{"formula": "monoclinic ordered AgGaS0.5Te1.5", "sg": "C2", "case": "V_{Ga} (q = 0), periodic cell with 32 atoms", "xc": "r²SCAN+D3(BJ)-ATM", "calculated largest eigenvalue gap in the neighborhood of the Fermi level [eV]": 0.950, "calculated highest occupied to lowest unoccupied eigenvalue gap [eV]": 0.000}
{"formula": "orthorhombic Ga5AlP5Sb", "sg": "Pmm2", "case": "V_{Ga} (q = 0) (site 2 of 5), periodic cell with 24 atoms", "xc": "HSE", "remark": "doubtful", "calculated largest eigenvalue gap in the neighborhood of the Fermi level [eV]": 0.564, "M_tot per cell [μB]": 0.250, "largest single-site spin moment (m_max) [μB]": 0.202}
{"formula": "Ba5V5O14", "sg": "P-3m1", "xc": "r²SCAN+rVV10", "enthalpy of formation [eV/atom]": -3.03}
{"formula": "monoclinic potassium thallium indium oxide (K2TlInO4)", "sg": "P2/m", "case": "Sn_{In}, on 1 of 4 sublattice sites", "xc": "HSE", "substitution energy E_sub [eV]": 0.44}